First-principles data

With DFT-PBEsol, we obtain for random substitution of silicon by boron in tetragonal MoSi<sub>2</sub> [I4/mmm] (defect-to-lattice-site ratio 5.8:100, corresponding to 9% of the silicon positions) a shortest B–B distance of 2.00 Å, a d<sub>min</sub>(B–Mo) of 2.35 Å, a d<sub>min</sub>(B–Si) of 2.40 Å, a shortest Mo–Mo distance of 3.02 Å, a d<sub>min</sub>(Mo–Si) of 2.47 Å and a shortest Si–Si distance of 2.52 Å.